Pca2₁ Hf0.75Zr0.25O2 with 3.12% Ca on cation sites, compensated by vacancies on 1.56% of O sites, σ = 0, Hf23Zr8CaO63 SQS (one configuration), lowest path found for P reversal of 32 f.u., no constraint on the path by GGA-PBEsol (remark: not checked against measurements) -> polarization switching barrier 48.7 meV per formula unit
glassy Ga2O3, Ga atom (neighbours O at 1.83, 1.84 and 1.87 Å; H at 1.53 Å; nearest metal Ga at 3.01 Å; 1.53 Å from the defect) at interstitial H (charge -1; as H on metal; nearest metals Ga at 1.5 Å, Ga at 2.6 Å, Ga at 2.6 Å, Ga at 2.7 Å and Ga at 3.4 Å) by LAK ΔSCF on r²SCAN geometries (remark: not checked against measurements; a learned potential made the glass; usually not the lowest form at this charge; without the cell's charged background, about 0.2 eV higher per unit of positive charge) -> ΔBE(Ga 2p) relative to the Ga mean in the defect-free film -0.70 eV
dissociation of adsorbed Al(N(CH3)2)Cl2 into adsorbed AlCl2 and adsorbed N(CH3)2 on Al/Ru-terminated RuAl(110) by harmonic transition-state theory on RPBE//rev-vdW-DF2 -> log10(k_1/s⁻¹), forward step, T = 200 °C 5.4, log10(k_1/s⁻¹), forward step, T = 300 °C 6.7, log10(k_1/s⁻¹), forward step, T = 400 °C 7.6, common logarithm of the rate constant of the back reaction in s⁻¹ per site, at 300 °C and unit coverages 10.2, base-10 logarithm of the reactive sticking coefficient at 300 °C -1.9
reactant complex of the gas-phase abstraction Ru(cymene)(tmm) + CH3 → Ru(cyclo[C(CH(CH3)2)CHCHC(CH2)CHCH])(tmm) + CH4, doublet; cymene: p-cymene, tmm: trimethylenemethane by PBE0-D3(BJ)//ωB97X-D3(BJ) (remark: not checked against measurements) -> ΔH(298 K) relative to separated reactants -4.8 kJ mol⁻¹
tetragonal CuAl2 (copper dialuminide) in I4/mcm, Ti-N pair (Ti on Al's site and interstitial N), θ phase, 96-atom host supercell by PBEsol on rescaled r²SCAN geometries (remark: not checked against measurements; only an order of magnitude, with no vibrational entropy) -> base-10 logarithm of the mass-action constant for pair formation at 100 °C (dilute solution, concentrations per host atom) 2.5, base-10 logarithm of the mass-action constant for pair formation at 400 °C (dilute solution, concentrations per host atom) 1.9
GeCl4 + In(CH3)3 → GeCl3CH3 + In(CH3)2Cl (gas-phase ligand exchange) by transition-state theory with Eckart tunneling on r²SCAN-D4//ωB97X-D3(BJ) (remark: not checked against measurements) -> log10 rate constant (cm3 molecule-1 s-1, 100 °C, high-P limit) -24.3, log10 rate constant (cm3 molecule-1 s-1, 200 °C, high-P limit) -22.4, log10 rate constant (cm3 molecule-1 s-1, 300 °C, high-P limit) -21.2, log10 rate constant (cm3 molecule-1 s-1, 400 °C, high-P limit) -20.3
P21/c monoclinic phase of HfO2 with La dopants at 6.25% of cation sites and charge-neutralizing O vacancies at 1.56% of sites, in-plane cell vectors of the polar phase's (111) plane scaled by +3% biaxial strain, own orientation of lowest energy, one special quasi-random Hf30La2O63 cell by GGA-PBEsol (remark: not checked against measurements) -> calculated band gap E_g (counting any defect levels) 3.6 eV
CH4 adsorbed on H-terminated diamond(111) (one H per surface C), non-dissociative adsorption, θ = 1.14 nm⁻² by ωB97M-V//r²SCAN+rVV10 (remark: not checked against measurements) -> binding energy to the surface (negative if bound) -0.14 eV
AlN (aluminum nitride), Li dopant on an Al site paired with a Li dopant on an Al site, charge -1, spin 1/2, about C1 symmetry, nucleus: N with 4 Al at 1.89 to 1.90 Å, 2.83 Å from the atom with the most spin by HSE (remark: the ground state is unsure) -> nitrogen-14 hyperfine interaction tensor eigenvalue closest to zero 4.00 MHz, ¹⁴N A-tensor eigenvalue of intermediate magnitude 4.02 MHz, A(¹⁴N) principal value (largest in magnitude) 8.41 MHz, part of the ¹⁴N hyperfine constant a_iso due to core-electron spin polarization -1.26 MHz
glassy In2O3, In atom (bonded to 6 O at 2.09 to 2.34 Å), melt-quench model no. 6, without defects by LAK on r²SCAN geometries (remark: such values missed their lab check, which had only other elements; a learned potential made the glass) -> nuclear quadrupole interaction constant C_Q(¹¹⁵In) 160 MHz
hydroxylated anatase TiO2(001) at a terminal OH coverage of 4.7 nm⁻², surface O atom (bonded to H and 2 Ti; 0.8 Å below the adsorbate-free surface's top heavy atom) beside intact adsorbed EtCOOH, surface concentration Γ = 0.78 nm⁻² by r²SCAN+rVV10 (remark: the real surface's full reconstruction is left out) -> O-H bond distance 0.97 Å, smallest bonded O–Ti distance 1.92 Å, longest O–Ti bond length 2.58 Å
bare zinc-blende ZnS(110), surface Zn atom (bonded to 3 S, and to O of the adsorbate; 0.3 Å below the adsorbate-free surface's top heavy atom) beside intact adsorbed acetylacetone (enol), surface concentration Γ = 0.82 nm⁻² by r²SCAN ΔSCF on r²SCAN+rVV10 geometries (remark: its lab check passed, but had no case like this) -> Zn 2p3/2 binding energy shift relative to the substrate peak -0.07 eV, initial-state term of ΔE_B(Zn 2p3/2) relative to the substrate line -0.36 eV, core-hole screening contribution to the Zn 2p3/2 BE shift relative to the substrate signal 0.29 eV